First-principles data

Al diffusion along the coincidence interface between Mo (110) and the Ti-terminated (111) face of TiN (domain-matched at 14:13 surface unit cells, 0.8° twist, TiN carrying strains of 0.2% and -2.7%) was studied in DFT-r2SCAN (remark: this method missed its lab check; an idealized interface), where its relative energy of substitutional Al, referenced to the most stable Al state there equals 0.00 eV, its energy of the Al_Mo–V_Mo pair relative to the most stable Al state there equals 2.66 eV and its relative stability of the Al interstitial/interstitialcy (energy above the lowest-energy Al state there) equals 4.21 eV.

Al diffusion along the Σ13 (31-40)[0001] symmetric tilt grain boundary in hcp Ru was studied in RPBE (remark: the same calculation in r2SCAN missed its lab check), where its relative energy of substitutional Al, referenced to the most stable Al state there equals 0.00 eV, its energy of the Al_Ru–V_Ru pair relative to the most stable Al state there equals 1.14 eV and its relative stability of the Al interstitial/interstitialcy (energy above the lowest-energy Al state there) equals 1.74 eV.